Computed values

Formula & Space group & System & Method & Remark & E$_{surf}$ [J m⁻²] \\
\hline
KGeF$_2$Cl (010) & No. 11 & film 11.7 angstroms in thickness & vdW-DF-C09 & doubtful: it includes the strain energy of another functional's geometry & 0.26 \\
gadolinium pyrogermanate (110) & No. 12 & film 11.1 angstroms in thickness & r2SCAN+SOC & doubtful: it includes the strain energy of another functional's geometry & 0.94 \\
Sc$_3$Ru$_2$Ir (110) & No. 123 & film 6.7 angstroms in thickness & PET-OMAD-S (machine-learned potential) & - & 2.10 \\
ZrIr$_2$Zn (110) & No. 225 & film 8.9 angstroms in thickness & DFT (PBEsol) & - & 2.12 \\
Zr$_3$Ti$_2$N$_5$ (010) & No. 71 & film 8.9 angstroms in thickness & r2SCAN+D3(BJ)+SOC & - & 1.91 \\
Mo2CoNi2Si4 & P-3m1 & (11-20) surface, 3.8 Å film & HSEsol & doubtful: it includes the strain energy of another functional's geometry & 1.96 \\
Mn$_3$Ga$_4$ (10$\bar{1}$1) & No. 166 & film 10.6 angstroms in thickness & HSE06 hybrid DFT & doubtful: it includes the strain energy of another functional's geometry & 0.64 \\
Cd$_5$SSe$_3$Te (11$\bar{2}$0) & No. 160 & film 6.5 angstroms in thickness & r2SCAN+SOC & doubtful: it includes the strain energy of another functional's geometry & 0.36 \\
AuTlS$_2$ (100) & No. 127 & film 11.1 angstroms in thickness & r2SCAN meta-GGA & - & 0.18 \\
VFe2Pd6 & Fmmm & (010) surface, 11.2 Å film & r2SCAN meta-GGA & doubtful & 1.39 \\
Sc$_3$CoAl$_3$Sn$_2$ (10$\bar{1}$0) & No. 189 & film 6.0 angstroms in thickness & vdW-DF3-opt1 & doubtful: it includes the strain energy of another functional's geometry & 1.25 \\
KRuO$_3$ (10$\bar{1}$1) & No. 166 & film 8.9 angstroms in thickness & DFT (PBEsol) & - & 0.48 \\
plutonium (100) & No. 70 & film 9.6 angstroms in thickness & r2SCAN+SOC & doubtful: it includes the strain energy of another functional's geometry & 1.92 \\
CaAg$_2$Ga (10$\bar{1}$0) & No. 166 & film 7.8 angstroms in thickness & DFT-LDA & doubtful: it includes the strain energy of another functional's geometry & 0.96 \\
Pd$_3$NiZn$_2$ (010) & No. 65 & film 6.3 angstroms in thickness & HISS & doubtful: it includes the strain energy of another functional's geometry & 1.36 \\
L10 PtHg (110) & - & film 12.6 angstroms in thickness & r2SCAN+rVV10 & - & 1.30 \\
BaPdSi$_3$ (100) & No. 107 & film 8.7 angstroms in thickness & MACE-MPA-0 (machine-learned potential) & - & 0.71 \\
RuPt$_5$Pd$_4$ (110) & No. 123 & film 5.8 angstroms in thickness & r2SCAN meta-GGA & - & 2.07 \\
diyttrium carbide (11$\bar{2}$0) & No. 164 & film 8.9 angstroms in thickness & MS-B86bl & doubtful: it includes the strain energy of another functional's geometry & 1.21 \\
ScAuIn (10$\bar{1}$0) & No. 194 & film 16.5 angstroms in thickness & r2SCAN+D3(BJ)-ATM & doubtful: it includes the strain energy of another functional's geometry & 1.51 \\
RuGeSi (100) & No. 129 & film 10.2 angstroms in thickness & WC & doubtful: it includes the strain energy of another functional's geometry & 1.39 \\
ScPtPdIn (110) & No. 216 & film 9.2 angstroms in thickness & HISS+SOC & doubtful: it includes the strain energy of another functional's geometry & 1.27 \\
Ag2CuInSe4 & I-42m & (100) surface, 10.7 Å film & DFT (PBEsol) & - & 0.35 \\
BaRhCu$_2$ (11$\bar{2}$0) & No. 166 & film 8.5 angstroms in thickness & r2SCAN meta-GGA & - & 1.11 \\